{"formula": "(Sr, Si)-codoped w-GaN with Sr on 25% and Si on 25% of cation sites", "case": "single-domain, fully relaxed Ga24Sr12Si12N48 supercell, one special quasi-random structure", "xc": "r2SCAN+rVV10", "elastic constant C33 without internal-strain relaxation [GPa]": 372}